Computed values

Crystal & Case & Functional & Remark & Reactive adsorption energy E$_{ads}$ vs. gas-phase adsorbate (more negative = stronger binding) [eV] \\
\hline
SiHCl$_3$ on am-InGaZnO$_4$ with a surface OH concentration of 6.9×10¹⁴ cm⁻² & coverage 0.86 per nm², reacted: split into SiHCl2 (on O) and Cl (on Ga), 1 Si-Cl bond opened & r²SCAN+rVV10 & not checked against measurements; one small patch, and a learned potential made the glass; the surface is metastable, as it has a lower form; other products may be lower & -2.16 \\
HCl adsorbed on bare rutile-phase SnO$_2$(110) & coverage 0.78 per nm², reacted: split into Cl (on Sn) and H (on O), 1 Cl-H bond opened & r²SCAN+rVV10 & not checked against measurements; depends on the slab's thickness & -2.47 \\
atomic N adsorbed on AlN(0001) where three quarters of the top Al atoms bear NH$_2$ and one quarter bear NH$_3$ & coverage 1.00 per nm², reacted: N2H2 (with NH2 from the surface, on Al) & ωB97M-V//r²SCAN+rVV10 & not checked against measurements; the slab has an unscreened polarization field; other products may be lower & -2.34 \\
HF on am-Al$_2$O$_3$ with a surface OH concentration of 7.2×10¹⁴ cm⁻² & coverage 0.90 per nm², reacted: split into F (on Al) and H (on O), 1 F-H bond opened & r²SCAN+rVV10 & not checked against measurements; one small patch, and a learned potential made the glass; the surface is metastable, as it has a lower form; other products may be lower & -1.10 \\
ZrCp(NMe2)3 adsorbed on TiN(111), with a full layer of O in the places of the next N, and H on one O in three & coverage 0.62 per nm², reacted: ZrC11H24N3 (with H from the surface, unbound) & rev-vdW-DF2 & not checked against measurements; an idealized termination; other products may be lower & -1.73 \\
Cl$_2$ on an initially clean (110) surface of NiAl & coverage 1.08 per nm², reacted: split into 2 × Cl (on Al and Ni), 1 Cl-Cl bond opened & r²SCAN+rVV10 & this method missed its lab check & -4.26 \\
N$_2$O on clean W(110) & coverage 0.88 per nm², reacted: split into N2 (on W) and O (on W), 1 N-O bond opened & rev-vdW-DF2 & the same calculation in r2SCAN+rVV10 missed its lab check; other products may be lower & -6.21 \\
AlMe3 adsorbed on bare Ru(0001) & coverage 0.99 per nm², reacted: split into AlCH3 (on Ru) and 2 × CH3 (on Ru), 2 Al-C bonds opened & r²SCAN+rVV10 & this method missed its lab check; counts from the monomer, though the vapour can be largely dimers; other products may be lower & -3.25 \\
adsorbed XeF$_2$ on a bare monoclinic ZrO$_2$ ($\bar{1}$11) surface & coverage 0.75 per nm², reacted: split into Xe (on Zr) and 2 × F (on Zr), 2 Xe-F bonds opened & rev-vdW-DF2//r²SCAN+rVV10 & not checked against measurements; other products may be lower & -2.46 \\
BCl$_3$/Si$_{0.5}$Ge$_{0.5}$(100)-p(2×2), bare surface, buckled dimers & coverage 0.82 per nm², reacted: split into BCl2 (on Ge) and Cl (on Si), 1 B-Cl bond opened & r²SCAN+rVV10 & this method missed its lab check; one random arrangement of the alloy; other products may be lower & -1.96 \\
Si2H6 adsorbed on bare monoclinic HfO2(-111) & coverage 0.76 per nm², reacted: split into SiH3 (on O) and SiH3 (on Hf), 1 Si-Si bond opened & rev-vdW-DF2//r²SCAN+rVV10 & not checked against measurements; other products may be lower & -1.15 \\
POCl3 adsorbed on bare Cu(111) & coverage 1.14 per nm², reacted: split into POCl2 (on Cu) and Cl (on Cu), 1 P-Cl bond opened & vdW-DF2 & the same calculation in r2SCAN+rVV10 missed its lab check; other products may be lower & -1.79 \\
Al(NMe2)3 adsorbed on α-cristobalite SiO2(101) with 4.9 single silanols per nm² & coverage 0.61 per nm², reacted: AlC6H19N3 (with H from the surface, on O) & r²SCAN+rVV10 & this method missed its lab check; counts from the monomer, though the vapour can be largely dimers; other products may be lower & -3.23 \\
distorted cubic TaN(100), bare, with adsorbed SF$_4$ & coverage 0.65 per nm², reacted: split into S (on Ta) and 4 × F (on Ta), 4 S-F bonds opened & vdW-DF2 & the same calculation in r2SCAN+rVV10 missed its lab check; the clean slab has a lower form in this method; the thin slab distorts; the surface is metastable, as it has a lower form & -13.63 \\
OH adsorbed on 4H-SiC(0001), with one OH on each top Si atom & coverage 1.02 per nm², reacted: OH2 (with H from the surface, unbound) & rev-vdW-DF2//r²SCAN+rVV10 & not checked against measurements; an idealized termination; other products may be lower & -1.04 \\
AlMe3 adsorbed on the bare nickel (111) surface & coverage 1.20 per nm², reacted: split into AlCH3 (on Ni) and 2 × CH3 (on Ni), 2 Al-C bonds opened & vdW-DF2 & the same calculation in r2SCAN+rVV10 missed its lab check; counts from the monomer, though the vapour can be largely dimers; other products may be lower & -0.71 \\